anatase-type ZrO2; HSE06@PBE; theoretical VBM–CBM gap 5.94 eV; vs experiment: ZrO2 (phase not stated): band gap = 5.8 eV